First-principles data

Cs$_{2}$LiSb (Cmcm, no. 63); DFT-PBEsol; ΔH$_{f}$ -0.49 eV atom⁻¹
Ru$_{5}$CoAl$_{6}$ (P4/mmm, no. 123), neutral Co-on-Ru antisite (CoRu) (site 2 of 3), 24-atom cell, from the pure elements; DFT-PBEsol; E$_{form}$ 0.16 eV